Pd$_{5}$Au (C2/m), (100) surface plane, 9.0-Å-thick slab
functional: DFT (r2SCAN)
average nearest-neighbor distance ⟨d$_{NN}$⟩: 2.765 Å
slab thickness d between the centres of the outermost atoms: 7.011 Å
min. internuclear distance: 2.733 Å

Li$_{2}$CN$_{2}$ (I4/mmm), (100) surface plane, 3.7-Å-thick slab
functional: DFT (r2SCAN)
average nearest-neighbor distance ⟨d$_{NN}$⟩: 1.527 Å
slab thickness d between the centres of the outermost atoms: 1.679 Å
min. internuclear distance: 1.230 Å